We ran GGA-PBEsol on a (100) slab of Ba2CaS3 [Immm] (8.6 Å film) and found that its calculated smallest direct gap is 2.155 eV. We ran GGA-PBEsol on a 2D form of In2S2Se [R-3m] (1 layer) and found that its calculated smallest direct gap is 0.898 eV. When a (10-10) slab of KYTe2 [R-3m] (5.1 Å film) is calculated with sX-LDA, the calculated smallest direct gap is 0.982 eV. We ran LDA on Sr2GeNAs [P2_1/m] (remark: doubtful: the gap is so narrow that the bands may be crossed or inverted) and found that its calculated smallest direct gap is 0.634 eV. When a (110) slab of Bi2SeO6 [Ccce] (5.3 Å film) is calculated with HISS+SOC, the calculated smallest direct gap is 4.590 eV. We ran HISS on a (100) slab of HgZn4S3Se2 [Imm2] (7.9 Å film) and found that its calculated smallest direct gap is 2.877 eV. When a (110) slab of Fr2RbLuF6 [Fm-3m] (6.8 Å film) is calculated with HSE, the calculated smallest direct gap is 6.759 eV. When ScBiO4 [P2/c] is calculated with HISS, the calculated smallest direct gap is 3.645 eV. When InGa2P2Sb [Imm2] is calculated with r²SCAN, the calculated smallest direct gap is 0.478 eV. We ran HISS+SOC on a (11-20) slab of Ga2Al2P3As [P3m1] (3.9 Å film) and found that its calculated smallest direct gap is 3.187 eV. When a (110) slab of Fr2Te3 [Cmc2_1] (6.9 Å film) is calculated with GGA-PBEsol, the calculated smallest direct gap is 1.111 eV. When the (001) surface of RbCuTe3 [C2/c] (3.8 Å film) is calculated with r²SCAN+SOC, the calculated smallest direct gap is 1.091 eV. We ran HISS on Ta2WMoO11 [R3m] and found that its calculated smallest direct gap is 4.905 eV. When a (11-20) slab of RbLiHgF6 [P312] (10.8 Å film) is calculated with HSE, the calculated smallest direct gap is 0.875 eV. When a (001) slab of SnGeO4 [C2/m] (14.8 Å film) is calculated with HSE12, the calculated smallest direct gap is 4.657 eV. We ran HSE on a (101) slab of Cd2GeSe4 [I-42m] (10.5 Å film) and found that its calculated smallest direct gap is 2.693 eV.